fluorine at the coincidence-lattice interface between Cu(111) and the C-terminated (-1-1-1) face of cubic 3C-SiC, optimal segregation site, A = 0.72 nm² per solute, coincidence lattice of 13:9 surface meshes, azimuthal rotation 13.9°, SiC strained by -1.4% and -1.4% by r²SCAN (remark: an idealized interface, with no sites tried inside the SiC) => r_min(F–Cu) measured from the solute 2.09 Å, net atomic charge of the F solute (Bader) -0.75 e, Voronoi volume VV of solute F 11.6 Å³